Simulation summary

[GGA-PBEsol] GaAlP2 (R3m): energy relative to the P-4m2 order = -0.790 meV/atom
[revPBE] Al2 As1 P1 (R3m, rhombohedral) (remark: doubtful: it includes the strain energy of another functional's geometry): energy relative to the P-4m2 order = 1.581 meV/atom
[r²SCAN] CdZnS2 (Ima2): energy relative to the P-4m2 order = 9.068 meV/atom
[GGA-PBE] InGaSb2 (F-43m): energy relative to the P-4m2 order = 5.710 meV/atom
[GGA-PBE] Al1 Ga1 Sb2 (R3m, rhombohedral): energy relative to the P-4m2 order = -0.802 meV/atom